[r²SCAN with HSE06 band edges] zinc blende boron nitride, K substituting for B (K_B) (remark: not converged with the cell's size; may be too deep; a charge may not be stable; the host's gap may be too narrow): E(+1/0) - E_VBM = 1.91 eV, donor ionization energy (+1/0) = 3.88 eV
[r²SCAN with HSE06 band edges] ordered In0.5Al0.5P (space group P-4m2, no. 115), Sb substituting for In (Sb_In): E(+2/+1) - E_VBM = 0.90 eV, E_CBM - E(+2/+1) = 1.37 eV, E(+1/0) - E_VBM = 1.34 eV, donor ionization energy (+1/0) = 0.93 eV, acceptor ionization energy (0/-1) = 2.15 eV, E_CBM - E(0/-1) = 0.12 eV
[HSE06] ordered AlSb0.5As0.5 (space group P-4m2, no. 115), interstitial O atom (O_i), an ordered alloy (remark: not converged with the cell's size; a lower state may be missing; spin-orbit coupling matters here, and is left out; a charge may not be stable; this method missed its lab check): E(+1/0) - E_VBM = 0.18 eV, donor ionization energy (+1/0) = 1.16 eV, acceptor ionization energy (0/-1) = 0.34 eV, E_CBM - E(0/-1) = 1.00 eV
[HSE06] low quartz (silica), defect pair of P substituting for Si and P substituting for Si (P_Si–P_Si), net spin 1 μB at charge -1 and 0 μB at charge -2, in a metastable form at charge -2 (remark: one charge is never the lowest (negative U); it has rearranged away from the named sites): E(-1/-2) - E_VBM = 6.47 eV, E_CBM - E(-1/-2) = 1.35 eV
[DD-r²SCAN] zinc-blende GaP (space group F-43m), Li on Ga's site, net spin 1 μB at charge -1 and 0 μB at charge -2: E(-1/-2) - E_VBM = 0.50 eV, E_CBM - E(-1/-2) = 1.86 eV
[DD-r²SCAN] 4H-SiC (space group P63mc), S on C's site next to interstitial N, on the hexagonal site of C, net spin 0 μB at charge +1 and 1 μB at charge 0, in a metastable form at charge 0 (remark: one charge is never the lowest (negative U)): E(+1/0) - E_VBM = 3.04 eV, donor ionization energy (+1/0) = 0.47 eV
[HSE06] ferroelectric orthorhombic hafnia, defect pair of Mg substituting for Hf and Ti substituting for Hf (Mg_Hf–Ti_Hf), in its lowest form at each charge (remark: the pair may not be bound; its two charges lie on unlike sites or axes; not checked against measurements): E(-2/-3) - E_VBM = 4.20 eV, pressure coefficient of the energy separation from the VBM up to the (-2/-3) level = 27 meV/GPa, shift per unit pressure of the (-2/-3) trap depth measured from the conduction band edge, EC − ET = -18 meV/GPa
[DD-r²SCAN] hafnon (hafnium silicate), defect pair of B substituting for Si and P substituting for Si (B_Si–P_Si), in its lowest form at each charge (remark: not checked against measurements): E(+1/0) - E_VBM = 1.75 eV, pressure coefficient of the energy separation from the VBM up to the (+1/0) level = -9 meV/GPa, shift per unit pressure of the (+1/0) trap depth measured from the conduction band edge, EC − ET = 33 meV/GPa